Calculated properties

At the r2SCAN+D3(BJ) level, an aluminum dopant on a zinc site in Rb2ZnGeSe4 (space group I-42m) (substitution level 1/4) shows a ΔE_sub of 0.24 eV.
According to hybrid DFT (HSE06), Ta3CrSe8 (space group P-6m2) (remark: not the ground state) has a largest local magnetic moment (spin contribution) of 3.096 μ_B.
At the DFT (r2SCAN) level, ordered Al0.5In0.5VO4 (space group C2/m) shows an average bond length from In to its 6 closest atoms of 2.178 Å and an average bond length from Al to its 6 closest atoms of 1.908 Å.
According to hybrid DFT (HSE06), Sb substituting for Zn in BaZnP2O7 (space group P-1) (1 in 4) has a ΔE_sub of 3.57 eV.
According to hybrid DFT (HSE06), neutral oxygen at an interstitial site in Mn2Ni3Ge (space group R-3m) (24 atoms per supercell) has a density of states N(E) averaged over approximately E_F ± 0.4 eV of 0.341 states/eV per atom, an electron spin polarization in an energy window around E_F of -22.23 %, a total magnetization of the cell of 38.81 μ_B and a largest local magnetic moment (spin contribution) of 4.245 μ_B.
According to DFT-PBEsol, CdHg5S2Se4 (space group P1) has a formation energy from the elements of -0.25 eV atom⁻¹.
At the DFT (r2SCAN) level, the (010) surface plane of Y3Au2Ge4 (space group C2/m) (6.6-Å-thick slab) shows a computed VBM–CBM gap of 0.00 eV.
According to hybrid DFT (HSE06), the (110) surface plane of Nb5Mn4Ru (space group P4/mmm) (6.5-Å-thick slab) (remark: doubtful) has a workfunction of 4.31 eV.
According to hybrid DFT (HSE06), Hf2MoRu (space group P4/mmm) has a computed VBM–CBM gap of 0.00 eV.
At the r2SCAN+rVV10 level, an iron dopant on a cobalt site in Co4PdSe8 (space group I-4m2) (substitution level 1/8) shows a density of states N(E) averaged over approximately E_F ± 0.4 eV of 0.509 states/eV per atom, an electron spin polarization in an energy window around E_F of -0.29 %, a total magnetization of the cell of 2.086 μ_B and a largest local magnetic moment (spin contribution) of 2.665 μ_B.
According to DFT-PBEsol, a magnesium dopant on a silicon site (site 2 of 2) in SiO2 (space group P-1) (substitution level 1/12) has a total magnetization of the cell of 2 μ_B and a largest local magnetic moment (spin contribution) of 0.423 μ_B.
At the DFT (LDA) level, a hafnium dopant on a calcium site in CaAgCu4 (space group F-43m) (substitution level 1/4) (remark: doubtful: it includes the strain energy of another functional's geometry) shows a ΔE_sub of -0.18 eV.